Calculated properties

Q: What does hybrid DFT (HSE06) give for Na2PbGeTeSe3 (Cm) (remark: doubtful: it includes the strain energy of another functional's geometry)?
A: The mixing energy relative to Na2PbGeSe4 and Na2PbGeTe4 in the Cm structure is -1.950 meV per atom.

Task: estimate the Hartree-Fock result for BaSrCrTaO6 (F-43m) (remark: not the ground state).
Answer: aggregate compressional wave velocity VP 7.055 km/s, speed of sound (shear waves, polycrystal) 4.199 km/s and θD from the mean sound velocity 587.9 K

Task: estimate the r²SCAN+D3(BJ) result for orthorhombic RbYLuF7 (Amm2, orthorhombic).
Answer: volume per atom 17 Å³/atom

Q: What does rVV10 give for 2H-WTe2 (P63/mmc)?
A: The maximum zone-centre phonon frequency ω_max of the modelled cell is 230.6 cm-1.

Q: What does PET-MAD-S 1.6 (machine-learned potential) give for monoclinic Cu2GeS3 ([001] axis strained uniaxially by -0.8%)?
A: The volume per atom is 18 Å³/atom.

Q: What does hybrid DFT (HSE06) give for triclinic HgAl2SeTe3 (P1, triclinic)?
A: The a-axis length is 6.121 Å, the lattice parameter b is 6.153 Å, the lattice parameter c is 7.195 Å, the crystal density is 5.441 g/cm3 and the average nearest-neighbor distance is 2.555 Å.

Task: estimate the DFT (r2SCAN) result for cubic NbMn4Cd (F-43m, cubic) (keeping the NbMn4In lattice).
Answer: electronic density of states near the Fermi level (within about 0.2 eV) 0.443 states/eV per atom, spin polarisation of the electronic states near the Fermi level 24.91 % and max. atomic spin moment ms 3.801 μ_B

Task: estimate the hybrid DFT (HSE06) result for tetragonal NaAuC2 (P4/mmm, tetragonal).
Answer: calculated bandgap 2.1 eV

Task: estimate the CAM-B3LYP result for hexagonal YIn2GaO6 (P-6m2, hexagonal).
Answer: calculated bandgap 6.1 eV

Q: What does optB86b-vdW give for trigonal MgZn2Se3 (P3m1, trigonal)?
A: The volume per atom is 24 Å³/atom.

Q: What does hybrid DFT (HSE06) give for hexagonal Nb4WC2N3 (P-6m2, hexagonal)?
A: The calculated bandgap is 0.0 eV.

Task: estimate the DFT-PBEsol result for rhombohedral BeCd3S2Se2 (R3m, rhombohedral) ((10-10) biaxial strain, ε∥ = +1%, ε⊥ = 0) (remark: doubtful).
Answer: ε∞ (isotropic average) 6.816 and orientationally averaged refractive index in the long-wavelength limit 2.611

Task: estimate the DFT-PBEsol result for trigonal BaVBiO6 (P312, trigonal) (remark: without LO-TO splitting).
Answer: maximum zone-center phonon frequency (no LO-TO splitting) 655 cm-1

Experiment gives Si0.5Ge0.5 (alloy, amorphous) an optical gap of 1.43 eV (film, hydrogenated a-Si,Ge:H, about 50 at.% Ge, magnetron sputtered, Tauc plot).
Q: What does hybrid DFT (HSE06) give for zinc-blende SiGe (+1.2% [001]/[110] shear strain)?
A: The calculated bandgap is 1.1 eV.

Q: What does DFT (LDA) give for Bi2SiO5 (Cmc21)?
A: The calculated bandgap is 2.6 eV.

Task: estimate the BEEF-vdW result for La2PdCu (Fm-3m).
Answer: volume per atom 25 Å³/atom

Q: What does PET-MAD-S 1.6 (machine-learned potential) give for rhombohedral Ba2SSe (R3m, rhombohedral)?
A: The average lattice thermal conductivity at 300 K is 2.791 W m-1 K-1, the κph(300 K) perpendicular to the c axis is 2.717 W m-1 K-1, the phonon thermal conductivity along the c-axis at 300 K is 2.937 W m-1 K-1 and the average κL at 300 K (isotopically pure) is 2.810 W m-1 K-1.

Q: What does DFT (r2SCAN) give for hexagonal Pd2Ge ((0001) biaxial strain, ε∥ = -3%, ε⊥ = 0)?
A: The calculated bandgap is 0.0 eV.

Task: estimate the hybrid DFT (HSE06) result for tetragonal Mg4RhCu (I422, tetragonal) (+4.5% [110]/[001] shear strain).
Answer: calculated bandgap 0.0 eV

Task: estimate the DFT-PBEsol result for rhombohedral Hg5SSe2Te2 (R3m, rhombohedral).
Answer: compression modulus 47 GPa

Q: What does PBEsol on HSE06 bands with spin–orbit coupling give for tetragonal Mg2SSe (P-4m2, tetragonal) ([001] axis strained uniaxially by +2.4%) (remark: doubtful)?
A: The μn (directional avg., T = 300 K) is 239.2 cm2/V·s, the electron mobility along the stress direction at 300 K is 247.5 cm2/V·s, the μn (⊥ stress, avg., 300 K) is 235.1 cm2/V·s, the μh (300 K, directional average) is 13.28 cm2/V·s, the hole mobility along the stress direction at 300 K is 7.051 cm2/V·s and the 300 K mobility of holes averaged over directions perpendicular to the stress is 16.39 cm2/V·s.

Task: estimate the PBEsol+D3 result for tetragonal Li2TlGaTe4 (I-4, tetragonal) ([001] axis strained uniaxially by +1%).
Answer: volume per atom 30 Å³/atom

In the lab, AgAlS2 (chalcopyrite, I-42d) shows a band gap of 3.13 eV.
Task: estimate the hybrid DFT (HSE06) result for tetragonal AgAlS2 (P-4m2, tetragonal).
Answer: calculated bandgap 2.7 eV

Q: What does LAK give for trigonal Fe3MoAl2 (P3m1, trigonal)?
A: The electronic density of states near the Fermi level (within about 0.4 eV) is 0.554 states/eV per atom, the spin polarisation of the electronic states near the Fermi level is 17.93 % and the max. atomic spin moment ms is 2.762 μ_B.